At the DFT-r2SCAN level, tetragonal Nb₄O₅ (No. 137) shows a main component Vzz of the EFG tensor at Nb of 4.35 ×10²¹ V/m², an asymmetry parameter of the electric field gradient at Nb of 0.05, a Nb NQCC (absolute value) of 33.7 MHz and a highest Nb NQR frequency of 5.61 MHz.

According to r²SCAN+rVV10 shifted to the HSE06 gap, monoclinic Cs₃ScSe₃ (No. 12) has a direct-transition absorption onset at α = 1 × 10⁴ cm⁻¹ of 3.69 eV, a calculated offset of the absorption onset above the band gap of 0.49 eV, a direct-transition absorption onset at α = 10 × 10⁴ cm⁻¹ of 3.99 eV, an absorption coefficient at 589 nm from direct transitions of 0.00 per μm and an ideal solar cell efficiency for a 0.5 μm thick absorber with direct absorption only of 0.9 %.